- NbV3S8 (space group C2/m): DFT (PBEsol) mean distance from the S site to its 3 nearest neighbours 2.354 Å
- TaS2 (tantalum disulfide) (space group C2/m): PBE+D3(BJ) mean distance from the S site to its 3 nearest neighbours 2.466 Å
- HfTi3S8 (space group Cm): DFT (PBEsol) mean distance from the S site to its 3 nearest neighbours 2.432 Å
- WTiV2S8 (space group C2/m): DFT (PBE) mean distance from the S site to its 3 nearest neighbours 2.372 Å
- Zr3TaS8 (space group P2/m): r2SCAN+D3(BJ) mean distance from the S site to its 3 nearest neighbours 2.538 Å
- TaNb3S8 (space group P2/m): DFT (PBEsol) mean distance from the S site to its 3 nearest neighbours 2.436 Å